DFT results

r²SCAN+rVV10 with HSE06 band edges run on Pa-3 SrN2O6(110)/P-4m2 CdZnTe2(100) [zincblende (110)] heterostructure finished: band offset VBM(SrN2O6) − VBM(CdZnTe2) = -3.92 eV, band offset CBM(SrN2O6) − CBM(CdZnTe2) = 0.333 eV
DFT-r2SCAN run on As3 Ca3 Ga1 [#62] finished: atomic volume = 24.6 A^3/atom
r²SCAN+rVV10 run on Pmc21 AlInN2(010) [wurtzite (10-10)]/Cm ScAl3N4(010) [wurtzite (11-20)] finished: W_sep = 1.84 J m-2, shortest nearest-neighbor distance across the interface = 1.56 Å, interface dipole Δ = 0.399 eV
r²SCAN+rVV10 run on Fm-3m TiN(100)/Pmn21 AgCd2GaS4(100) finished: shortest nearest-neighbor distance across the interface = 2.48 Å, interface dipole Δ = -2.35 eV
r²SCAN+rVV10 with HSE06 band edges run on Cmcm InPO4(112)/Fdd2 Sr3P4(100) heterostructure finished: band offset VBM(InPO4) − VBM(Sr3P4) = -3.42 eV, band offset CBM(InPO4) − CBM(Sr3P4) = -0.390 eV
HSE06 with r²SCAN's spin-orbit shift run on BiITe/MgAl2Se4 vdW heterojunction finished: calculated E_g(MgAl2Se4) = 2.10 eV, calculated E_g(BiITe) = 1.17 eV
r²SCAN+rVV10 with HSE06 band edges run on Cmcm Sr2Ta2O7(010)/P42/mnm ZnF2(100) heterostructure finished: band offset VBM(Sr2Ta2O7) − VBM(ZnF2) = 1.98 eV, band offset CBM(Sr2Ta2O7) − CBM(ZnF2) = 0.182 eV
r²SCAN+rVV10 with HSE06 band edges run on I-42d AgGaTe2(110)/P21/m HfS3(001) heterostructure finished: band offset VBM(AgGaTe2) − VBM(HfS3) = 1.35 eV, band offset CBM(AgGaTe2) − CBM(HfS3) = 0.472 eV
r²SCAN+rVV10 run on P63mc CuI(11-20) on Fm-3m SrSe(100) finished: W_sep = 0.364 J m-2, shortest nearest-neighbor distance across the interface = 2.29 Å, interface dipole Δ = 1.03 eV
DFT-r2SCAN run on GaSb(001)–TaB2 interface finished: interfacial energy = 1.38 J m-2
DFT-r2SCAN run on Co3 Fe1 Mn4 [#71], (112)-oriented surface finished: work function = 4.27 eV
DFT-r2SCAN run on Hf3Co on amorphous Al2O3 (remark: a learned potential made the glass) finished: metal work function after separation from the dielectric = 3.48 eV, unrelaxed work of separation = 3.20 J m-2
r²SCAN+rVV10 run on P-3m1 PtTe2(0001) on P63/mmc WS2(0001) (remark: this method failed a lab check: work of separation) finished: W_sep = 0.290 J m-2
r²SCAN+rVV10 run on Imm2 Cu2SnTe3(121)/Pmc21 ScAlN2(100) [wurtzite (11-20)] (remark: this method failed a lab check: work of separation) finished: W_sep = 1.21 J m-2
r²SCAN+rVV10 run on Cmcm SrSn(001)/Fm-3m Rb2S(111), lattice match 2 finished: shortest nearest-neighbor distance across the interface = 2.87 Å, interface dipole Δ = 2.13 eV
r²SCAN+rVV10 with HSE06 band edges run on Fd-3m ZnGa2O4(111)/R-3m Al4C3(0001) heterostructure finished: band offset VBM(ZnGa2O4) − VBM(Al4C3) = -2.04 eV, band offset CBM(ZnGa2O4) − CBM(Al4C3) = 0.239 eV
r²SCAN+rVV10 run on Pm-3m NbRh3(110)/I41/a CaZnF4(101), lattice match 2 (remark: this method failed a lab check: work of separation) finished: W_sep = 1.82 J m-2
r²SCAN+rVV10 run on Ir(111) on La2SiO5(100) (remark: this method failed a lab check: a work of adhesion's change between two substrates) finished: W_sep = 1.05 J m-2, interfacial work of adhesion (bounded above by 2γ of the metal) = 1.05 J m-2, contact angle (CA) = 130 deg
r²SCAN+rVV10 with HSE06 band edges run on Pm-3m RuAl(110) on P63/mmc SrAgP(0001), fit 3 (remark: this method failed a lab check: a barrier's change between two metals on one substrate) finished: electron injection barrier = 0.610 eV, hole injection barrier = 0.333 eV
r²SCAN+rVV10 run on Fm-3m Au(110) on C2/c LiTa3O8(110) finished: shortest nearest-neighbor distance across the interface = 2.37 Å, interface dipole Δ = 1.21 eV
r²SCAN+rVV10 run on P-31m BaSb2O6(10-11)/Fm-3m CaF2(110) finished: W_sep = 0.982 J m-2, shortest nearest-neighbor distance across the interface = 2.09 Å, interface dipole Δ = 1.42 eV
r²SCAN+rVV10 run on Fm-3m HoAs(100) on P63/mmc SrIn2P2(0001) finished: shortest nearest-neighbor distance across the interface = 2.67 Å, interface dipole Δ = -0.362 eV
r²SCAN+rVV10 run on I4/m Ti5Se4(100)/P63mc AlN(11-20) (remark: this method failed a lab check: work of separation) finished: W_sep = 0.389 J m-2
r²SCAN+rVV10 run on orthorhombic MgGeN2 finished: heat of formation = -0.79 eV per atom